Computed values

La3PSe2 (C2/m), (010) surface, 12.7 Å film | HSE12s | theoretical band gap: 0.0 eV
tetragonal Sn₃Sb₂As (I4/mmm), (110) surface plane, 12.0 Å thin film | HSE12 | theoretical band gap: 0.0 eV
WIr₃, (100) surface slab, ~9 Å slab cut parallel to the {0001} planes of the hexagonal parent structure | HISS | theoretical band gap: 0.0 eV
Mn2Co2SiGe (P-6m2), (11-20) surface, 6.0 Å film | HSE06 | theoretical band gap: 0.0 eV